crystal	space group	functional	cell parameter a [angstrom]	unit-cell parameter b [angstrom]	unit-cell parameter c [angstrom]	crystal density [g cm⁻³]	mean nearest-neighbor separation [angstrom]	mean S NN distance [angstrom]
Hg2AgBS4	Pmn21	HSE06	7.849	6.611	6.432	6.449	2.162	1.934